Computed values

rev-vdW-DF2 predicts that an As_{Ge} center in Cu5Ge [#155] (1/4 substitution) has a density of states within about 0.4 eV of the Fermi level of 0.297 states/eV per atom.